Simulation summary

hexagonal zirconium gallium carbide (Zr<sub>3</sub>GaC<sub>2</sub>) (P6<sub>3</sub>/mmc, No. 194)
functional: r2SCAN
volume-normalized absorption cross section of a small nanosphere in water (400–700 nm): 15 μm²/μm³
volume-normalized absorption cross section of a small nanosphere in water (700–1350 nm): 6.3 μm²/μm³

cubic intermetallic ScNbCr<sub>4</sub> (F-43m, No. 216)
functional: r2SCAN
volume-normalized absorption cross section of a small nanosphere in water (400–700 nm): 10 μm²/μm³
volume-normalized absorption cross section of a small nanosphere in water (700–1350 nm): 3.1 μm²/μm³

orthorhombic intermetallic CaLa<sub>3</sub>Zn<sub>3</sub> (Cmmm, No. 65)
functional: r2SCAN
volume-normalized absorption cross section of a small nanosphere in water (400–700 nm): 23 μm²/μm³
volume-normalized absorption cross section of a small nanosphere in water (700–1350 nm): 4.8 μm²/μm³

rhombohedral zirconium aluminum nitride (Zr<sub>6</sub>AlN) (R-3, No. 148)
functional: r2SCAN
volume-normalized absorption cross section of a small nanosphere in water (400–700 nm): 14 μm²/μm³
volume-normalized absorption cross section of a small nanosphere in water (700–1350 nm): 5.0 μm²/μm³

monoclinic intermetallic TaPt<sub>8</sub>Al<sub>2</sub> (C2/m, No. 12)
functional: r2SCAN
volume-normalized absorption cross section of a small nanosphere in water (400–700 nm): 10 μm²/μm³
volume-normalized absorption cross section of a small nanosphere in water (700–1350 nm): 4.4 μm²/μm³

rhombohedral titanium indium carbide (Ti<sub>2</sub>InC) (R3m, No. 160)
functional: r2SCAN
volume-normalized absorption cross section of a small nanosphere in water (400–700 nm): 13 μm²/μm³
volume-normalized absorption cross section of a small nanosphere in water (700–1350 nm): 5.8 μm²/μm³

La2PdAs (Cmcm)
functional: r²SCAN+rVV10
volume-normalized absorption cross section of a small nanosphere in water (400–700 nm): 16 μm²/μm³
volume-normalized absorption cross section of a small nanosphere in water (700–1350 nm): 7.7 μm²/μm³

orthorhombic magnesium platinum germanide (Mg<sub>2</sub>Pt<sub>5</sub>Ge) (Pbam, No. 55)
functional: r2SCAN
volume-normalized absorption cross section of a small nanosphere in water (400–700 nm): 13 μm²/μm³
volume-normalized absorption cross section of a small nanosphere in water (700–1350 nm): 2.4 μm²/μm³

tetragonal intermetallic W<sub>5</sub>RhIr<sub>4</sub> (P4/mmm, No. 123)
functional: r2SCAN
volume-normalized absorption cross section of a small nanosphere in water (400–700 nm): 8.6 μm²/μm³
volume-normalized absorption cross section of a small nanosphere in water (700–1350 nm): 4.4 μm²/μm³

Y6AsS5 (C2/m)
functional: r2SCAN
volume-normalized absorption cross section of a small nanosphere in water (400–700 nm): 48 μm²/μm³
volume-normalized absorption cross section of a small nanosphere in water (700–1350 nm): 3.8 μm²/μm³

rhombohedral intermetallic SrPtAuIn (R3m, No. 160)
functional: r2SCAN
volume-normalized absorption cross section of a small nanosphere in water (400–700 nm): 30 μm²/μm³
volume-normalized absorption cross section of a small nanosphere in water (700–1350 nm): 5.9 μm²/μm³

tetragonal intermetallic HfNi<sub>15</sub>Sn<sub>4</sub> (P4/mmm, No. 123)
functional: r2SCAN
volume-normalized absorption cross section of a small nanosphere in water (400–700 nm): 18 μm²/μm³
volume-normalized absorption cross section of a small nanosphere in water (700–1350 nm): 2.9 μm²/μm³

cubic intermetallic TiNi<sub>4</sub>Cu (F-43m, No. 216)
functional: r2SCAN
volume-normalized absorption cross section of a small nanosphere in water (400–700 nm): 13 μm²/μm³
volume-normalized absorption cross section of a small nanosphere in water (700–1350 nm): 3.0 μm²/μm³

tetragonal ordered Sr<sub>0.5</sub>Ca<sub>1.5</sub>Zn (P4mm, No. 99)
functional: r2SCAN
volume-normalized absorption cross section of a small nanosphere in water (400–700 nm): 54 μm²/μm³
volume-normalized absorption cross section of a small nanosphere in water (700–1350 nm): 5.9 μm²/μm³

trigonal intermetallic MgHfPd<sub>2</sub>Ga<sub>2</sub> (P-3m1, No. 164)
functional: r2SCAN
volume-normalized absorption cross section of a small nanosphere in water (400–700 nm): 18 μm²/μm³
volume-normalized absorption cross section of a small nanosphere in water (700–1350 nm): 7.9 μm²/μm³

Sr3Au4Bi2 (C2/m)
functional: r²SCAN+rVV10
volume-normalized absorption cross section of a small nanosphere in water (400–700 nm): 19 μm²/μm³
volume-normalized absorption cross section of a small nanosphere in water (700–1350 nm): 6.2 μm²/μm³

orthorhombic intermetallic BaAu<sub>4</sub>Sn (Cmcm, No. 63)
functional: r2SCAN
volume-normalized absorption cross section of a small nanosphere in water (400–700 nm): 22 μm²/μm³
volume-normalized absorption cross section of a small nanosphere in water (700–1350 nm): 5.0 μm²/μm³

trigonal intermetallic Mg<sub>2</sub>Pt<sub>3</sub>Al (P-3m1, No. 164)
functional: r2SCAN
volume-normalized absorption cross section of a small nanosphere in water (400–700 nm): 24 μm²/μm³
volume-normalized absorption cross section of a small nanosphere in water (700–1350 nm): 3.8 μm²/μm³

NbRu6Ga5 (Cmmm)
functional: r2SCAN
volume-normalized absorption cross section of a small nanosphere in water (400–700 nm): 9.0 μm²/μm³
volume-normalized absorption cross section of a small nanosphere in water (700–1350 nm): 8.5 μm²/μm³

tetragonal intermetallic TaMnRu<sub>2</sub> (P4/mmm, No. 123)
functional: r2SCAN
volume-normalized absorption cross section of a small nanosphere in water (400–700 nm): 6.5 μm²/μm³
volume-normalized absorption cross section of a small nanosphere in water (700–1350 nm): 4.0 μm²/μm³

Y2Pt4Zn3 (Cmce)
functional: r2SCAN
volume-normalized absorption cross section of a small nanosphere in water (400–700 nm): 17 μm²/μm³
volume-normalized absorption cross section of a small nanosphere in water (700–1350 nm): 5.2 μm²/μm³

tetragonal intermetallic Mg<sub>4</sub>Ag<sub>15</sub>Sn (P4/mmm, No. 123)
functional: r2SCAN
volume-normalized absorption cross section of a small nanosphere in water (400–700 nm): 25 μm²/μm³
volume-normalized absorption cross section of a small nanosphere in water (700–1350 nm): 1.3 μm²/μm³

tetragonal yttrium palladium copper silicide (Y<sub>2</sub>Pd<sub>3</sub>CuSi<sub>4</sub>) (P-4m2, No. 115)
functional: r2SCAN
volume-normalized absorption cross section of a small nanosphere in water (400–700 nm): 23 μm²/μm³
volume-normalized absorption cross section of a small nanosphere in water (700–1350 nm): 7.0 μm²/μm³

tetragonal LaPt<sub>2</sub>GeSi (P4/nmm, No. 129)
functional: r2SCAN
volume-normalized absorption cross section of a small nanosphere in water (400–700 nm): 22 μm²/μm³
volume-normalized absorption cross section of a small nanosphere in water (700–1350 nm): 6.2 μm²/μm³

cubic titanium phosphide (Ti<sub>4</sub>P<sub>3</sub>) (I-43d, No. 220)
functional: r2SCAN
volume-normalized absorption cross section of a small nanosphere in water (400–700 nm): 17 μm²/μm³
volume-normalized absorption cross section of a small nanosphere in water (700–1350 nm): 4.4 μm²/μm³

LaYAlGe (Amm2)
functional: r2SCAN
volume-normalized absorption cross section of a small nanosphere in water (400–700 nm): 13 μm²/μm³
volume-normalized absorption cross section of a small nanosphere in water (700–1350 nm): 5.7 μm²/μm³

orthorhombic intermetallic Cu<sub>2</sub>Ga (Pnma, No. 62)
functional: r2SCAN
volume-normalized absorption cross section of a small nanosphere in water (400–700 nm): 19 μm²/μm³
volume-normalized absorption cross section of a small nanosphere in water (700–1350 nm): 2.9 μm²/μm³

tetragonal manganese tungsten silicide (Mn<sub>2</sub>WSi) (P4/mmm, No. 123)
functional: r2SCAN
volume-normalized absorption cross section of a small nanosphere in water (400–700 nm): 8.7 μm²/μm³
volume-normalized absorption cross section of a small nanosphere in water (700–1350 nm): 2.3 μm²/μm³

tetragonal intermetallic TaV<sub>2</sub>Fe<sub>3</sub> (P4/mmm, No. 123)
functional: r2SCAN
volume-normalized absorption cross section of a small nanosphere in water (400–700 nm): 11 μm²/μm³
volume-normalized absorption cross section of a small nanosphere in water (700–1350 nm): 5.0 μm²/μm³

rhombohedral intermetallic Rh<sub>2</sub>IrIn<sub>4</sub> (R-3m, No. 166)
functional: r2SCAN
volume-normalized absorption cross section of a small nanosphere in water (400–700 nm): 22 μm²/μm³
volume-normalized absorption cross section of a small nanosphere in water (700–1350 nm): 6.6 μm²/μm³

tetragonal intermetallic Mg<sub>8</sub>In (I4/mmm, No. 139)
functional: r2SCAN
volume-normalized absorption cross section of a small nanosphere in water (400–700 nm): 4.9 μm²/μm³
volume-normalized absorption cross section of a small nanosphere in water (700–1350 nm): 1.4 μm²/μm³

rhombohedral palladium aluminum oxide (PdAlO<sub>2</sub>) (R-3m, No. 166)
functional: r2SCAN
volume-normalized absorption cross section of a small nanosphere in water (400–700 nm): 31 μm²/μm³
volume-normalized absorption cross section of a small nanosphere in water (700–1350 nm): 12 μm²/μm³